Computed values

With HSE, we obtain for Ca2NdTaO6 in Pc (remark: 4f levels left out) a calculated band gap of 6.02 eV.
With HSE, we obtain for ScInTe3 in Cmc21 a calculated band gap of 1.28 eV.